Computed values

LAK on r²SCAN geometries run on F-43m GaP host with beryllium incorporated at 1.56% of the gallium lattice positions (3.9×10²⁰ cm⁻³), periodic array of neutral dopants, at the undoped r2SCAN lattice, no spin-orbit coupling (remark: the same calculation in HSE06 missed its lab check) finished: optical effective mass (undoped host with as many holes in rigid bands) = 0.473 m_e, unscreened plasma energy (undoped host with as many holes in rigid bands) = 1.06 eV
LAK on r²SCAN geometries run on Si3Ge (P-4m2) with Be on 6.25% of the Ge sites (7.5×10²⁰ cm⁻³), ordered alloy, periodic array of neutral dopants, at the undoped r2SCAN lattice, no spin-orbit coupling (remark: the same calculation in HSE06 missed its lab check) finished: optical effective mass (undoped host with as many holes in rigid bands) = 0.389 m_e, unscreened plasma energy (undoped host with as many holes in rigid bands) = 2.31 eV